Computed values

* Sr16Ca7AlVW7O48 (space group P1): r2SCANh formation energy -3.04 eV/atom
* tetragonal TmZrGa<sub>4</sub> (space group I-4m2, tetragonal): DFT-r2SCAN formation energy -0.58 eV/atom